Simulation summary

| formula | symmetry | theory | remark | K_0 [GPa] |
|---|---|---|---|---|
| PdNiGeSi | Pmn2_1, No. 31 | PET-OMat-S (machine-learned potential) | - | 135 |
| Cs2CdPbBr6 | Fm-3m | PET-MAD-S 1.6 (machine-learned potential) | - | 24 |
| defect chalcopyrite CdGa2S4 | I-4 | AM05 | - | 38 |
| Cr4C3N | Pm-3m, No. 221 | DFT (PBEsol) | not the ground state | 286 |